Simulation summary

crystal	space group	case	functional	calculated band gap [eV]
Sn3SeTe2	I4/mmm, tetragonal	+1% uniaxial strain along [001]	MS-B86bl	0.00